Computed values

radium hafnium oxide Ra₂HfO₄ in #139, carriers: holes / HSE06 without spin-orbit coupling, averaged at 300 K, over all directions / average hole effective mass (HSE06, no SOC) 1.29 m₀